With r2SCAN meta-GGA, we obtain for La2Ir (space group P42/mnm) a calculated energy gap of 0.00 eV.

With HSE06 hybrid DFT, we obtain for CuNiSnO4 (space group Imma) a calculated energy gap of 2.05 eV.

Calculations on monoclinic PbCuIrO₅ (lead copper iridium oxide) (space group #15) with HSE06 hybrid DFT yield a calculated energy gap of 0.00 eV.

Calculations on monoclinic CsNp₂Cl₆ (cesium neptunium chloride) (space group #12) with HSE06 hybrid DFT yield a calculated energy gap of 1.30 eV.

With HSE06 hybrid DFT, we obtain for triclinic RbHg₂MnCl₈ (rubidium mercury manganese chloride) (space group #2) a calculated energy gap of 2.19 eV.

Calculations on GaTh5Se4 (space group I4/m) with r2SCAN+rVV10 yield a calculated energy gap of 0.00 eV.

With r2SCAN+rVV10, we obtain for monoclinic Mg₃In₂I₈ (magnesium indium iodide) (space group #12) a calculated energy gap of 2.43 eV.

Calculations on α-NaFeO2-type SrHfN2 (space group R-3m) with GW (G₀W₀@r2SCAN) yield a calculated energy gap of 1.18 eV.

With r2SCAN meta-GGA, we obtain for monoclinic Zn₂GaAl intermetallic (space group #12) a calculated energy gap of 0.00 eV.

Calculations on rhombohedral Na₃PO₃Se (space group #161) with HSE06 hybrid DFT yield a calculated energy gap of 4.93 eV.

Calculations on tetragonal Eu₂Co₄GeSi₃ (space group #99) with HSE06 hybrid DFT yield a calculated energy gap of 0.00 eV.

Calculations on K3Ac3PaS8 (space group R-3m) with r2SCAN+rVV10 yield a calculated energy gap of 0.71 eV.

With HSE06 hybrid DFT, we obtain for orthorhombic NaCHN₄·H₂O (space group #51) a calculated energy gap of 6.08 eV.

Calculations on tetragonal YRh₂Sb₂ (yttrium rhodium antimonide) (space group #129) with r2SCAN meta-GGA yield a calculated energy gap of 0.00 eV.

Calculations on tetragonal FeNi₂Zn intermetallic (space group #139) with r2SCAN meta-GGA yield a calculated energy gap of 0.00 eV.

With HSE06 hybrid DFT, we obtain for rhombohedral VS₂ (vanadium sulfide) (space group #160) a calculated energy gap of 0.68 eV.